First-principles data

1. BeS [P-3m1]: rMGGAC theoretical energy gap 4.6 eV [experimental value: BeS (F-43m): band gap 5.5 eV]
2. orthorhombic Hf2CN [#59]: hybrid DFT (HSE06) theoretical energy gap 0.0 eV